Crystal & Space group & System & Method & Remark & Result & observed \\
\hline
NbW₃S₈ & #25 & +2.4% [001] uniaxial strain & PBE & - & electronic density of states near the Fermi level (within about 0.4 eV) 0.223 states/eV per atom & - \\
PdNiSi₂ & #25 & -2.25% [001] uniaxial strain & PBE & - & electronic density of states near the Fermi level (within about 0.4 eV) 0.270 states/eV per atom & - \\
Ir₅Co₃Al₈ & #38 & ε_biax = -1% in the (100) plane & LDA & - & electronic density of states near the Fermi level (within about 0.4 eV) 0.291 states/eV per atom; energy relative to the unstrained structure 2.811 meV per atom; average in-plane normal stress (+ tensile, − compressive) -3.833 GPa & - \\
MnPtS2 & C2/m & - & LDA & - & electronic density of states near the Fermi level (within about 0.4 eV) 0.302 states/eV per atom; maximum site-projected spin moment 4.231 Bohr magnetons & - \\
HfWTi2O8 & Cm & +3% uniaxial strain along [010] & r2SCAN & - & electronic density of states near the Fermi level (within about 0.4 eV) 0.290 states/eV per atom; energy relative to the unstrained structure 10.73 meV per atom; stress along the uniaxial loading direction (positive for tension) 9.043 GPa & - \\
ordered PtS₀.₅Se₁.₅ & #10 & -1.5% [010] uniaxial strain & PBE+D3(BJ) & doubtful: the average over energy may be far from the value at the Fermi level itself, and can even change the other way & electronic density of states near the Fermi level (within about 0.4 eV) 0.225 states/eV per atom & - \\
Ga₅AlN₅P & #156 & ε_biax = +1.5% in the (0001) plane & PBE & - & electronic density of states near the Fermi level (within about 0.4 eV) 0.044 states/eV per atom; energy relative to the unstrained structure 5.609 meV per atom; average in-plane normal stress (+ tensile, − compressive) 4.562 GPa & - \\
W₂Re₂S₇Se & #156 & - & PBE+rVV10L & - & electronic density of states near the Fermi level (within about 0.4 eV) 0.388 states/eV per atom & - \\
TiMo₂PtS₈ & #156 & ε_biax = +2% in the (0001) plane & GFN1-xTB (tight binding) & doubtful: it relaxed to a cell whose proportions differ from the given one's by over 8% & electronic density of states near the Fermi level (within about 0.4 eV) 0.511 states/eV per atom; energy relative to the unstrained structure 5.844 meV per atom; average in-plane normal stress (+ tensile, − compressive) 2.663 GPa & - \\
KTe2O6 & Fd-3m & - & PBEsol & - & electronic density of states near the Fermi level (within about 0.4 eV) 0.073 states/eV per atom & - \\
In₆NP₃Sb₂ & #156 & -0.8% [11̄00] uniaxial strain & PBE & doubtful: the k-mesh, or the interpolation on it, may be too coarse & electronic density of states near the Fermi level (within about 0.4 eV) 0.098 states/eV per atom & - \\
Co2Ni3Si10 & R-3m & +1% uniaxial strain along [0001] & LDA & - & electronic density of states near the Fermi level (within about 0.4 eV) 0.184 states/eV per atom & - \\
Ge₂InSb₃Te₄Se₄ & #8 & - & PBEsol & - & electronic density of states near the Fermi level (within about 0.4 eV) 0.276 states/eV per atom & - \\
Li4MoFe3P4 & Amm2 & -3% biaxial strain in the (100) plane & LDA & - & electronic density of states near the Fermi level (within about 0.4 eV) 0.607 states/eV per atom; spin polarisation near the Fermi level -22.18 %; maximum site-projected spin moment 0.875 Bohr magnetons & - \\
MnS₂ & #205 & - & RPBE & - & electronic density of states near the Fermi level (within about 0.4 eV) 0.384 states/eV per atom; spin polarisation near the Fermi level -92.15 %; maximum site-projected spin moment 1.267 Bohr magnetons & MnS2 (pyrite, Pa-3): ordered moment 5 μB (for Mn) \\
MnFeNi₂P₂ & #31 & - & PBEsol & - & electronic density of states near the Fermi level (within about 0.4 eV) 0.710 states/eV per atom; spin polarisation near the Fermi level -50.44 %; maximum site-projected spin moment 1.984 Bohr magnetons & - \\